First-principles data

1. free-standing Hf0.5Zr0.5O2 slab (parent phase: tetragonal P42/nmc, orientation: (100), cation layers: 8), 3.6 × 3.6 × 5.2 Å cell setting, Hf/Zr ordered in alternate layers, substitutional NH on 1 O site(s) per 37 Å² of each surface: LDA on r²SCAN+rVV10 geometries (remark: not checked against measurements; it may have no barrier to the lower form; only metastable) surface energy per unit area (mean of both faces, relative to the crystal and free NH3 and H2O at 0 K) 2.13 J/m2, total energy referenced to the monoclinic (P21/c) bulk crystal and isolated NH3 and H2O at T = 0 K 700.4 meV per cation